Computed values

r2SCAN meta-GGA gives Ca2RhIr3Sb4 (space group P-4m2) a 11 component of the elastic stiffness tensor in Voigt notation of 152 GPa, a 12 component of the elastic stiffness tensor in Voigt notation of 88.3 GPa, a 13 component of the elastic stiffness tensor in Voigt notation of 110 GPa, a 33 component of the elastic stiffness tensor in Voigt notation of 191 GPa, a 44 component of the elastic stiffness tensor in Voigt notation of 29.7 GPa and a 66 component of the elastic stiffness tensor in Voigt notation of 15.9 GPa.

r²SCAN+rVV10 gives C6H15NO2 (space group P-1) a 44 component of the elastic stiffness tensor in Voigt notation of 4.5 GPa, a 55 component of the elastic stiffness tensor in Voigt notation of 6.8 GPa, a 66 component of the elastic stiffness tensor in Voigt notation of 6.8 GPa, a 14 component of the elastic stiffness tensor in Voigt notation of 2.0 GPa, a 15 component of the elastic stiffness tensor in Voigt notation of -1.0 GPa and a 16 component of the elastic stiffness tensor in Voigt notation of -0.5 GPa.

r2SCAN meta-GGA predicts that PdIrO4 (space group P2/m) has a 44 component of the elastic stiffness tensor in Voigt notation of 105 GPa, a 55 component of the elastic stiffness tensor in Voigt notation of 193 GPa, a 66 component of the elastic stiffness tensor in Voigt notation of 84.9 GPa, a 15 component of the elastic stiffness tensor in Voigt notation of 1.9 GPa, a 25 component of the elastic stiffness tensor in Voigt notation of -32.1 GPa and a 35 component of the elastic stiffness tensor in Voigt notation of -1.9 GPa.

r2SCAN meta-GGA gives Ba2Mg2Zn3 (space group C2/m) a 44 component of the elastic stiffness tensor in Voigt notation of 18.2 GPa, a 55 component of the elastic stiffness tensor in Voigt notation of 13.1 GPa, a 66 component of the elastic stiffness tensor in Voigt notation of 18.6 GPa, a 15 component of the elastic stiffness tensor in Voigt notation of 7.5 GPa, a 25 component of the elastic stiffness tensor in Voigt notation of -1.0 GPa and a 35 component of the elastic stiffness tensor in Voigt notation of -5.0 GPa.

r2SCAN meta-GGA predicts that Bi2SF4 (space group P4_2/mnm) has a 11 component of the elastic stiffness tensor in Voigt notation of 145 GPa, a 12 component of the elastic stiffness tensor in Voigt notation of 77.8 GPa, a 13 component of the elastic stiffness tensor in Voigt notation of 84.9 GPa, a 33 component of the elastic stiffness tensor in Voigt notation of 194 GPa, a 44 component of the elastic stiffness tensor in Voigt notation of 54.2 GPa and a 66 component of the elastic stiffness tensor in Voigt notation of 44.4 GPa.

r2SCAN meta-GGA predicts that Sc2Ir5SiB2 (space group P4/mbm) has a 11 component of the elastic stiffness tensor in Voigt notation of 450 GPa, a 12 component of the elastic stiffness tensor in Voigt notation of 182 GPa, a 13 component of the elastic stiffness tensor in Voigt notation of 177 GPa, a 33 component of the elastic stiffness tensor in Voigt notation of 415 GPa, a 44 component of the elastic stiffness tensor in Voigt notation of 127 GPa and a 66 component of the elastic stiffness tensor in Voigt notation of 167 GPa.

r²SCAN+U gives Ni3Mn2Nb(PO4)6 (space group P1) a 45 component of the elastic stiffness tensor in Voigt notation of 7.6 GPa, a 46 component of the elastic stiffness tensor in Voigt notation of -0.6 GPa and a 56 component of the elastic stiffness tensor in Voigt notation of 8.3 GPa.

r2SCAN meta-GGA gives Sr2CaGe2 (space group P4/mbm) a 11 component of the elastic stiffness tensor in Voigt notation of 69.7 GPa, a 12 component of the elastic stiffness tensor in Voigt notation of 20.0 GPa, a 13 component of the elastic stiffness tensor in Voigt notation of 27.5 GPa, a 33 component of the elastic stiffness tensor in Voigt notation of 51.6 GPa, a 44 component of the elastic stiffness tensor in Voigt notation of 30.2 GPa and a 66 component of the elastic stiffness tensor in Voigt notation of 39.4 GPa.

r²SCAN+rVV10 gives Co2MnSe6 (space group C2/m) a 11 component of the elastic stiffness tensor in Voigt notation of 50.3 GPa, a 12 component of the elastic stiffness tensor in Voigt notation of 26.3 GPa, a 13 component of the elastic stiffness tensor in Voigt notation of 32.4 GPa, a 22 component of the elastic stiffness tensor in Voigt notation of 118 GPa, a 23 component of the elastic stiffness tensor in Voigt notation of 34.4 GPa and a 33 component of the elastic stiffness tensor in Voigt notation of 108 GPa.

r2SCAN meta-GGA predicts that ZnInF4 (space group P1) has a 11 component of the elastic stiffness tensor in Voigt notation of 110 GPa, a 12 component of the elastic stiffness tensor in Voigt notation of 83.6 GPa, a 13 component of the elastic stiffness tensor in Voigt notation of 62.2 GPa, a 22 component of the elastic stiffness tensor in Voigt notation of 176 GPa, a 23 component of the elastic stiffness tensor in Voigt notation of 63.4 GPa and a 33 component of the elastic stiffness tensor in Voigt notation of 110 GPa.

r²SCAN+rVV10 predicts that Rb2Te3 (space group Pnma) has a 11 component of the elastic stiffness tensor in Voigt notation of 26.3 GPa, a 12 component of the elastic stiffness tensor in Voigt notation of 11.7 GPa, a 13 component of the elastic stiffness tensor in Voigt notation of 15.7 GPa, a 22 component of the elastic stiffness tensor in Voigt notation of 35.1 GPa, a 23 component of the elastic stiffness tensor in Voigt notation of 8.4 GPa and a 33 component of the elastic stiffness tensor in Voigt notation of 17.0 GPa.

r2SCAN meta-GGA predicts that Mg4PtAu2 (space group R-3m) has a 11 component of the elastic stiffness tensor in Voigt notation of 136 GPa, a 12 component of the elastic stiffness tensor in Voigt notation of 65.8 GPa, a 13 component of the elastic stiffness tensor in Voigt notation of 52.1 GPa, a 33 component of the elastic stiffness tensor in Voigt notation of 133 GPa, a 44 component of the elastic stiffness tensor in Voigt notation of 42.2 GPa and a 14 component of the elastic stiffness tensor in Voigt notation of -4.3 GPa.

r2SCAN meta-GGA predicts that AuZr2S4 (space group Fd-3m) has a 11 component of the elastic stiffness tensor in Voigt notation of 115 GPa, a 12 component of the elastic stiffness tensor in Voigt notation of 80.3 GPa and a 44 component of the elastic stiffness tensor in Voigt notation of 22.9 GPa.

r2SCAN meta-GGA gives Ga2TiO5 (space group C2/c) a 44 component of the elastic stiffness tensor in Voigt notation of 89.6 GPa, a 55 component of the elastic stiffness tensor in Voigt notation of 89.7 GPa, a 66 component of the elastic stiffness tensor in Voigt notation of 88.5 GPa, a 15 component of the elastic stiffness tensor in Voigt notation of 17.2 GPa, a 25 component of the elastic stiffness tensor in Voigt notation of 23.1 GPa and a 35 component of the elastic stiffness tensor in Voigt notation of -0.2 GPa.

r2SCAN meta-GGA gives CaScMg2Au4 (space group R-3m) a 11 component of the elastic stiffness tensor in Voigt notation of 128 GPa, a 12 component of the elastic stiffness tensor in Voigt notation of 67.3 GPa, a 13 component of the elastic stiffness tensor in Voigt notation of 59.9 GPa, a 33 component of the elastic stiffness tensor in Voigt notation of 79.5 GPa, a 44 component of the elastic stiffness tensor in Voigt notation of 25.9 GPa and a 14 component of the elastic stiffness tensor in Voigt notation of -7.5 GPa.

r²SCAN+rVV10 gives C10H16Cl4Se (space group C2/c) a 46 component of the elastic stiffness tensor in Voigt notation of -0.2 GPa.